- SrAl2GeO6 in Cmcm: r2SCAN density ρ 4.21 g cm⁻³, atomisation energy per atom 5.87 eV atom⁻¹
- CsAgF6 in R-3: r2SCAN+rVV10 formation energy from the elements -1.57 eV atom⁻¹
- Y2CI2 in R-3m: r2SCAN+D4 total magnetic moment per atom 0.00 μB per atom
- RbNa3Mg4F12 in Cmcm: r2SCAN formation energy from the elements -3.49 eV atom⁻¹
- MgGa3 in I4/mmm: r2SCAN average volume per atom 17.9 Å³ per atom
- KCuH2 in R-3m: r2SCAN total magnetic moment per atom 0.00 μB per atom
- ScBe2P2 in P-3m1: PBE calculated VBM–CBM gap 0.00 eV
- BaZrCl6 in R-3: PBEsol total magnetic moment per atom 0.00 μB per atom